compound & case & theory & remark & ²⁹Si HFC A$_{xx}$ (principal value of smallest magnitude) [MHz] & median-magnitude eigenvalue of A(²⁹Si) [MHz] & ²⁹Si HF tensor principal value A$_{ii}$ (largest in magnitude) [MHz] \\
\hline
low quartz (silica) & (F$_{\mathrm{O}}$ + P$_{\mathrm{Si}}$) complex, charge +1, spin 1/2, about C1 symmetry, nucleus: Si with 4 O at 1.59 to 1.68 Å, 2.97 Å from the atom with the most spin, mean of 2 alike & HSE06 & this charge is never the stable one; the isotropic part lacks core polarization & 2.39 & 2.79 & 3.62 \\
Si (silicon) & (As$_{\mathrm{Si}}$ + Zn$_{\mathrm{Si}}$) complex, charge 0, spin 1/2, about Cs symmetry, nucleus: Si with 4 Si at 2.35 to 2.36 Å, 3.81 Å from the atom with the most spin, mean of 2 alike, the higher in isotropic coupling's size of 2 such & HSE06 & the isotropic part lacks core polarization & -3.60 & -3.71 & -12.0 \\
4H-silicon carbide & (C$_{\mathrm{i}}$ + O$_{\mathrm{i}}$) complex, 4H polytype, charge +1, spin 1/2, about Cs symmetry, nucleus: Si with 4 C at 1.85 to 1.89 Å, 2.46 Å from the atom with the most spin, mean of 2 alike & HSE06 & the isotropic part lacks core polarization & -32.9 & -34.0 & -45.9 \\
beta-silicon nitride & (B$_{\mathrm{Si}}$ + O$_{\mathrm{N}}$) complex, charge -1, spin 1/2, on the N site with 3 Si at a mean 1.74 Å, about C1 symmetry, nucleus: Si with 4 N at 1.72 to 1.76 Å, 3.1 Å from the atom with the most spin & HSE06 & this charge is never the stable one; the isotropic part lacks core polarization & -84.2 & -84.4 & -96.1 \\